Simulation summary

DFT (r2SCAN) gives Na₃TaSeS₃ (No. 160) a density of 3.72 g/cm³ and a cohesive energy of 4.11 eV/atom.
DFT (r2SCAN) predicts that Cs3Na2TaO5 (C2/c) has a density of 5.34 g/cm³, an energy above competing phases of 43 meV/atom and a cohesive energy of 4.49 eV/atom.
r2SCAN+D4 predicts that GaGe2As (R3m) has a density of 5.32 g/cm³ and an energy above competing phases of 40 meV/atom.
rev-vdW-DF2 gives TaMoS4 (P3m1) a density of 6.01 g/cm³, an energy above competing phases of 35 meV/atom and a states at Fermi level of 0.22 per eV per atom.
DFT (r2SCAN) predicts that Rh₂Te (No. 225) has a density of 10.21 g/cm³, a cohesive energy of 4.60 eV/atom and a states at Fermi level of 0.808 per eV per atom.
DFT (r2SCAN) gives Y₃NiPt (No. 146) a density of 7.38 g/cm³, an energy above competing phases of 49 meV/atom, a cohesive energy of 5.24 eV/atom and a states at Fermi level of 1.15 per eV per atom.
r2SCAN+rVV10 predicts that Na2LiPS4 (I-42m) has a density of 2.27 g/cm³ and a cohesive energy of 3.53 eV/atom.
DFT (r2SCAN) gives ScCu₂Ga₃ (No. 191) a density of 6.89 g/cm³, a cohesive energy of 3.70 eV/atom and a states at Fermi level of 0.278 per eV per atom.
DFT (r2SCAN) predicts that LiTiRuGe (No. 216) has a density of 6.93 g/cm³, an energy above competing phases of 125 meV/atom, a cohesive energy of 4.63 eV/atom and a states at Fermi level of 0.71 per eV per atom.
DFT (r2SCAN) gives LiZnF₃ (No. 161) a density of 4.21 g/cm³, an energy above competing phases of 6 meV/atom and a cohesive energy of 3.95 eV/atom.
DFT-PBE gives LaIrB (No. 109) a density of 10.39 g/cm³, an energy above competing phases of 187 meV/atom, a cohesive energy of 6.44 eV/atom and a states at Fermi level of 0.53 per eV per atom.
r2SCAN+rVV10 gives barium hydride bromide (BaHBr) (No. 129) a density of 4.85 g/cm³, an energy above competing phases of -50 meV/atom and a cohesive energy of 3.71 eV/atom. In experiments on BaHBr (P4/nmm), the density is 4.73 g/cm³ (PbClF type, 298 K).
DFT (r2SCAN) predicts that Sc₂CoIn (No. 123) has a density of 5.73 g/cm³, an energy above competing phases of -12 meV/atom, a cohesive energy of 4.26 eV/atom and a states at Fermi level of 0.44 per eV per atom.
DFT (r2SCAN) predicts that CoAlV₂O₈ (No. 8) has a density of 4.13 g/cm³, an energy above competing phases of 12 meV/atom and a cohesive energy of 5.78 eV/atom.
DFT (LDA) predicts that rhombohedral lead zirconate (No. 160) has a density of 8.13 g/cm³. Experimentally, PbZrO3 (Pbam) has a density of 8.3 g/cm³.
DFT-PBE predicts that LuPdCd (P-62m) has a density of 10.30 g/cm³, an energy above competing phases of -3 meV/atom, a cohesive energy of 3.53 eV/atom and a states at Fermi level of 0.69 per eV per atom.